{"compound": "TaHfCa2N4", "space_group": "P2/m", "method": "r²SCAN", "nearest neighbours (Ta–N) [Å]": 2.16, "nearest neighbours (Hf–N) [Å]": 2.22, "nearest neighbours (Ca–N) [Å]": 2.42}